Relaxed structures from a DFT study of the gas-phase abstraction Hf(N(CH3)2)3Cp + OH → Hf(CH3NCH2)(N(CH3)2)2Cp + H2O

They can include metastable forms and fragments. Learned potentials proposed many of the starting structures.

The reactants' complex (11 C, 24 H, 1 Hf, 3 N and 1 O atoms, doublet), relaxed in ωB97X-D3(BJ):
40
pbc="F F F"
Hf -0.222 -0.629 0.364
C -0.564 2.204 -1.403
H -1.627 1.969 -1.274
H -0.375 2.344 -2.486
H -0.366 3.181 -0.919
N 0.28 1.159 -0.88
C 1.675 1.509 -1.036
H 2.318 0.715 -0.633
H 1.919 2.465 -0.531
H 1.922 1.638 -2.107
C 1.252 1.473 2.145
H 1.185 1.615 3.242
H 1.709 2.392 1.727
H 1.929 0.627 1.96
N -0.057 1.217 1.587
C -0.939 2.338 1.778
H -1.935 2.137 1.362
H -1.058 2.559 2.857
H -0.548 3.262 1.306
C 2.2 -2.584 -0.237
H 2.156 -2.644 0.858
H 3.237 -2.322 -0.535
H 1.999 -3.597 -0.647
N 1.247 -1.608 -0.727
C 1.279 -1.539 -2.172
H 2.278 -1.238 -2.552
H 0.552 -0.805 -2.551
H 1.043 -2.519 -2.639
C -1.887 -2.099 -0.799
H -1.468 -2.872 -1.443
C -2.148 -2.224 0.59
H -1.947 -3.104 1.2
C -2.659 -0.988 1.056
H -2.941 -0.756 2.083
C -2.71 -0.098 -0.045
H -3.079 0.926 -0.019
C -2.232 -0.782 -1.191
H -2.138 -0.368 -2.195
O 0.484 -1.549 1.997
H 0.236 -1.404 2.911
